When a neutral missing zinc atom in orthorhombic Ag4Zn2Al in Cmmm, orthorhombic (28-atom supercell) is calculated with r2SCAN (remark: doubtful), the DOS within ~0.4 eV of E_F is 0.284 states/eV per atom.

We ran r2SCAN on a neutral missing indium atom in tetragonal ScZnIn2 in P4/mmm, tetragonal (32-atom supercell) and found that its DOS within ~0.4 eV of E_F is 0.434 states/eV per atom.

When Co substituting for Pt in YbPt3 in Pm-3m (1 in 24) is calculated with r2SCAN (remark: 4f moments left out), the DOS within ~0.4 eV of E_F is 0.716 states/eV per atom, the degree of spin polarisation around E_F is -7.99 %, the net spin magnetization integrated over the cell is 3.545 μB and the largest atomic spin magnetic moment is 2.243 μB.

We ran HISS on S substituting for P in BaIrP in P213 (1 in 8) and found that its DOS within ~0.4 eV of E_F is 0.177 states/eV per atom.

We ran BEEF-vdW on an indium-on-magnesium substitution in tetragonal MgZr6Al in P4/mmm, tetragonal (on 1 of 4 sublattice sites) and found that its DOS within ~0.4 eV of E_F is 0.951 states/eV per atom.

When Ta substituting for Zr (next to 8 In and 4 Zr) in Zr4AuIn3 in P4/mmm (1 in 16) is calculated with r2SCAN, the DOS within ~0.4 eV of E_F is 0.621 states/eV per atom.

When a niobium-on-titanium substitution in tetragonal Ti2Rh in I4/mmm, tetragonal (2.78% Nb doping) is calculated with r2SCAN+rVV10, the DOS within ~0.4 eV of E_F is 0.537 states/eV per atom.

When monoclinic In6Bi2SbSe3 in C2/m, monoclinic is calculated with BEEF-vdW, the DOS within ~0.4 eV of E_F is 0.409 states/eV per atom.

When a neutral missing tungsten atom (8-fold site) in monoclinic Ta3W2Mo in Pm, monoclinic (36-atom supercell) is calculated with HSE06, the DOS within ~0.4 eV of E_F is 0.691 states/eV per atom.

When triclinic Ta9As2Te16 in P1, triclinic (pair in the far arrangement) is calculated with HISS, the DOS within ~0.4 eV of E_F is 0.300 states/eV per atom.

We ran r2SCAN+SOC on a zinc-on-tin substitution in hexagonal Y5Sn3 in P63/mcm, hexagonal (on 1 of 12 sublattice sites) and found that its DOS within ~0.4 eV of E_F is 0.622 states/eV per atom.

When a titanium-on-hafnium substitution (site 2 of 3) in orthorhombic Hf3TaN4 in Pmm2, orthorhombic (on 1 of 12 sublattice sites) is calculated with r2SCAN, the DOS within ~0.4 eV of E_F is 0.322 states/eV per atom.

We ran PBEsol on a tungsten-on-molybdenum substitution (site 1 of 4) in tetragonal NbMo7 in P4/mmm, tetragonal (on 1 of 28 sublattice sites) and found that its DOS within ~0.4 eV of E_F is 0.539 states/eV per atom.

We ran HSE06 on orthorhombic Sr4PdZn3 in Pmm2, orthorhombic and found that its DOS within ~0.4 eV of E_F is 0.581 states/eV per atom.

When a scandium-on-ytterbium substitution in antiperovskite Yb3PbO (16.7% Sc doping) is calculated with HSEsol+SOC, the DOS within ~0.4 eV of E_F is 0.346 states/eV per atom.

When a selenium-on-tellurium substitution in triclinic Hf3Te in P1, triclinic (on 1 of 8 sublattice sites) is calculated with GAM, the DOS within ~0.4 eV of E_F is 0.653 states/eV per atom.

When Ti5Ge3 in P63/mcm is calculated with r2SCAN+rVV10, the DOS within ~0.4 eV of E_F is 0.662 states/eV per atom.

When tetragonal Pd2AuZn3 in P4/mmm, tetragonal is calculated with HSE06, the DOS within ~0.4 eV of E_F is 0.253 states/eV per atom.

We ran PBEsol on a hafnium-on-titanium substitution (site 3 of 5) in trigonal Ti5V3Al2N6 in P3m1, trigonal (5% Hf doping) and found that its DOS within ~0.4 eV of E_F is 0.506 states/eV per atom.

We ran HISS on Hf substituting for V (next to 4 Ti and 4 V) in TiV2Ir in F-43m (1 in 16) and found that its DOS within ~0.4 eV of E_F is 0.626 states/eV per atom.

We ran OFR2 on a neutral missing palladium atom in triclinic PdTe4 in P-1, triclinic (30-atom supercell) and found that its DOS within ~0.4 eV of E_F is 0.530 states/eV per atom.

When Ta substituting for V (site 1 of 3) in V3Cr4 in R3m (1 in 12) is calculated with HSE06, the DOS within ~0.4 eV of E_F is 0.545 states/eV per atom.

When L12 Pt3Sn in Pm-3m is calculated with r2SCAN, the DOS within ~0.4 eV of E_F is 0.317 states/eV per atom.

When a neutral W vacancy (site 1 of 2) in TiNbW4N6 in Pmm2 (48-atom cell) is calculated with HSE06, the DOS within ~0.4 eV of E_F is 0.240 states/eV per atom.

When orthorhombic Cu8GaSi2 in Immm, orthorhombic is calculated with OFR2, the DOS within ~0.4 eV of E_F is 0.269 states/eV per atom.

When an iron-on-copper substitution (site 2 of 2) in trigonal Ni2Ag2Cu2Al9 in P3m1, trigonal (on 1 of 6 sublattice sites) is calculated with r2SCAN, the DOS within ~0.4 eV of E_F is 0.215 states/eV per atom.

We ran HSE06 on rhombohedral La3Ir2 in R-3, rhombohedral and found that its DOS within ~0.4 eV of E_F is 0.645 states/eV per atom.

When Mn substituting for Ti in Heusler TiCo2Al in Fm-3m (1 in 8) is calculated with r2SCAN, the DOS within ~0.4 eV of E_F is 0.348 states/eV per atom, the degree of spin polarisation around E_F is 80.52 %, the net spin magnetization integrated over the cell is 11 μB and the largest atomic spin magnetic moment is 3.243 μB.

When C15 NbCr2 is calculated with WC, the DOS within ~0.4 eV of E_F is 1.146 states/eV per atom.

When rhombohedral Zr3CN in R3m, rhombohedral is calculated with HSE06 (remark: doubtful: the average over energy may be far from the value at the Fermi level itself, and can even change the other way), the DOS within ~0.4 eV of E_F is 0.433 states/eV per atom.

We ran r2SCAN on orthorhombic CaMgZnGe2 in F222, orthorhombic and found that its DOS within ~0.4 eV of E_F is 0.302 states/eV per atom.

When a bismuth-on-tantalum substitution in 3R-tantalum diselenide in R3m, rhombohedral (6.25% Bi doping) is calculated with MS-PBEl, the DOS within ~0.4 eV of E_F is 0.517 states/eV per atom.